First-principles data

Ba1 H6 Pd1 [R-3m, rhombohedral] was studied in DD-r2SCANH, where its computed band gap equals 3.9 eV.

Ge1 Pd1 Ti1 [P-62m, hexagonal] was studied in AM05, where its computed band gap equals 0.0 eV.

Within r2SCANh, InAl4Sb5 [Imm2] (-1.5% biaxial strain in the (001) plane) is found to have a computed band gap of 1.6 eV.

Mo2 Pt1 Rh1 [Cmmm, orthorhombic] was studied in LDA (VWN), where its computed band gap equals 0.0 eV.